{"compound": "BiRbCsF6", "space_group": "P-31c", "method": "r2SCAN shifted to the HSE06 gap", "Δn(λ → ∞)": 0.026, "double refraction for 589 nm light": 0.018, "threshold energy for direct absorption of 1 per micrometer [eV]": 1.59}
{"compound": "La2MgFeO6", "space_group": "C2/m", "method": "r2SCAN+U shifted to the HSE06 gap", "Δn(λ → ∞)": 0.310, "double refraction for 589 nm light": 0.423}
{"compound": "RhAs2O6", "space_group": "C2/m", "method": "r2SCAN shifted to the HSE06 gap", "Δn(λ → ∞)": 0.078, "double refraction for 589 nm light": 0.114}